With r2SCAN-D4/SMD//B3LYP-D4 with no outer waters, we obtain for the aqueous conversion of [Ni(C3H4N2)3(H2O)3]²⁺ (octahedral, triplet, ligand bound by 3 ring N, protonated at ring N ×3) to [Ni(C3H4N2)3(H2O)]²⁺ (square planar, singlet, ligand bound by 3 ring N, protonated at ring N ×3) (balanced by liquid water; ligand, in any protonation state: imidazole) (remark: not checked against measurements) a standard Gibbs energy change at 25 °C of 57.0 kJ/mol.